Calculated properties

(100)-oriented orthorhombic NiGe surface, 7.9 Å film; SevenNet-l3i5 (machine-learned potential); surface energy per unit area 1.3 J m⁻²
(11-20)-oriented Ge<sub>3</sub>Si<sub>2</sub>C surface [P3m1], 7.4 Å film; PET-OMAD-S (machine-learned potential); surface energy per unit area 1.0 J m⁻²